{"formula": "amorphous In-Ga-Zn oxide (In:Ga:Zn = 2:3:1)", "case": "O atom (bonded to 3 Ga; 3.51 Å from the defect) at interstitial H (charge +1; as a hydroxyl; nearest metals Ga at 2.3 Å, In at 2.6 Å, In at 2.7 Å, In at 2.9 Å and In at 2.9 Å)", "xc": "LAK on r2SCAN geometries", "remark": "such values missed their lab check; a learned potential made the glass", "¹⁷O quadrupolar coupling constant C_Q [MHz]": 5.61}